We ran HSE06+SOC on holes in Zr$_{2}$NiP$_{2}$ (space group P6$_{3}$/mmc, #194) and found that its Seebeck coefficient at 900 K and a carrier concentration of 1e+18 cm⁻³ is -24 μV/K, its Seebeck coefficient at 900 K and a carrier concentration of 1e+19 cm⁻³ is -24 μV/K, its Seebeck coefficient at 900 K and a carrier concentration of 1e+20 cm⁻³ is -22 μV/K and its Seebeck coefficient at 900 K and a carrier concentration of 1e+21 cm⁻³ is -2 μV/K.
When holes in TlCdCl$_{3}$ (space group Pnma, #62) is calculated with HSE06+SOC, the Seebeck coefficient at 900 K and a carrier concentration of 1e+18 cm⁻³ is 686 μV/K, the Seebeck coefficient at 900 K and a carrier concentration of 1e+19 cm⁻³ is 488 μV/K, the Seebeck coefficient at 900 K and a carrier concentration of 1e+20 cm⁻³ is 289 μV/K and the Seebeck coefficient at 900 K and a carrier concentration of 1e+21 cm⁻³ is 98 μV/K.
When electrons in the conduction band of Mg$_{2}$CdZnSe$_{4}$ (space group I$\bar{4}$2m, #121) is calculated with r2SCAN+SOC, the Seebeck coefficient at 900 K and a carrier concentration of 1e+18 cm⁻³ is -416 μV/K, the Seebeck coefficient at 900 K and a carrier concentration of 1e+19 cm⁻³ is -226 μV/K and the Seebeck coefficient at 900 K and a carrier concentration of 1e+20 cm⁻³ is -81 μV/K.
When holes in Sr$_{2}$ScAlO$_{5}$ (space group Ima2, #46) is calculated with HSE06+SOC, the Seebeck coefficient at 900 K and a carrier concentration of 1e+18 cm⁻³ is 739 μV/K, the Seebeck coefficient at 900 K and a carrier concentration of 1e+19 cm⁻³ is 541 μV/K, the Seebeck coefficient at 900 K and a carrier concentration of 1e+20 cm⁻³ is 344 μV/K and the Seebeck coefficient at 900 K and a carrier concentration of 1e+21 cm⁻³ is 153 μV/K.
We ran r2SCAN+SOC on holes in ZnBeSi$_{2}$N$_{4}$ (space group I$\bar{4}$, #82) and found that its Seebeck coefficient at 900 K and a carrier concentration of 1e+18 cm⁻³ is 889 μV/K, its Seebeck coefficient at 900 K and a carrier concentration of 1e+19 cm⁻³ is 691 μV/K, its Seebeck coefficient at 900 K and a carrier concentration of 1e+20 cm⁻³ is 493 μV/K and its Seebeck coefficient at 900 K and a carrier concentration of 1e+21 cm⁻³ is 299 μV/K.
We ran HSE06+SOC on holes in monoclinic GaAlO$_{3}$ and found that its Seebeck coefficient at 900 K and a carrier concentration of 1e+18 cm⁻³ is 828 μV/K, its Seebeck coefficient at 900 K and a carrier concentration of 1e+19 cm⁻³ is 630 μV/K, its Seebeck coefficient at 900 K and a carrier concentration of 1e+20 cm⁻³ is 432 μV/K and its Seebeck coefficient at 900 K and a carrier concentration of 1e+21 cm⁻³ is 233 μV/K.
When electrons in the conduction band of Cu$_{4}$CdZnSn$_{2}$S$_{8}$ (space group P$\bar{4}$2m, #111) is calculated with r2SCAN+SOC (remark: The undoped crystal's own electrons and holes change the coefficient by 10 μV/K or more up to 10¹⁸ per cm³ at 600 K and up to 10¹⁹ at 900 K, and the second set's often at heavier doping and lower temperature too. Those values hang on the gap, and on giving electrons and holes the same relaxation time. r2SCAN usually makes a gap too narrow. HSE06 gives these bands a gap of 1.13 eV), the Seebeck coefficient at 900 K and a carrier concentration of 1e+18 cm⁻³ is -126 μV/K, the Seebeck coefficient at 900 K and a carrier concentration of 1e+19 cm⁻³ is -158 μV/K and the Seebeck coefficient at 900 K and a carrier concentration of 1e+20 cm⁻³ is -112 μV/K.
When electrons in the conduction band of ErAgS$_{2}$ (space group I4$_{1}$md, #109) is calculated with HSE06, the Seebeck coefficient at 900 K and a carrier concentration of 1e+18 cm⁻³ is -495 μV/K, the Seebeck coefficient at 900 K and a carrier concentration of 1e+19 cm⁻³ is -303 μV/K, the Seebeck coefficient at 900 K and a carrier concentration of 1e+20 cm⁻³ is -156 μV/K and the Seebeck coefficient at 900 K and a carrier concentration of 1e+21 cm⁻³ is -123 μV/K.